Simulation summary

formula, system, functional, remark, ¹⁷O quadrupolar coupling constant C_Q [MHz]
low-density amorphous InGaZnO4 (5.24 g/cm³), "O atom (bonded to 1 In, 1 Ga and 1 Zn; 3.86 Å from the defect) at interstitial H (charge +1; as a hydroxyl; nearest metals Ga at 2.5 Å, Ga at 2.6 Å, Zn at 2.6 Å, In at 2.7 Å and Ga at 2.9 Å)", LAK on r2SCAN geometries, such values missed their lab check; a learned potential made the glass, 3.64